Computed values

[DFT (r2SCAN)] DyOs2 (P63/mmc), (10-10) surface, ending in Dy2Os over 2 Os: surface energy σ = 2.3 J m⁻²
[DFT (r2SCAN)] Pd₃Pb₂Se₂(011̄2) surface (R3̄m), top layer a half layer of PdPb₂, then Se: surface energy σ = 0.7 J m⁻²
[r²SCAN+rVV10] W3Te2Se4 (P-6m2), (0001) surface, ending in Se over W, Se and Te: surface energy σ = 0.1 J m⁻²
[DFT (r2SCAN)] BaMnAsF (P4/nmm), (100) surface, ending in BaMnAsF over BaMnAsF: surface energy σ = 0.8 J m⁻²
[DFT (r2SCAN)] Sc₂Co₃Ir(011̄2) surface (R3̄m), top layer a half layer of Co, then Sc: surface energy σ = 2.1 J m⁻²
[DFT (r2SCAN)] Pt₃Ge₂(100) surface (Cmcm), top layer Pt₃Ge₂, then Pt₃Ge₂: surface energy σ = 1.1 J m⁻²
[r²SCAN+rVV10] Cs2ReO3Cl3 (Pnma), (001) surface, ending in CsOCl2 over Cs: surface energy σ = 0.2 J m⁻²
[DFT (r2SCAN)] Cu₃Se₂(100) surface (P4̄2₁m), top layer a half layer of Cu, then Cu and Se: surface energy σ = 0.5 J m⁻²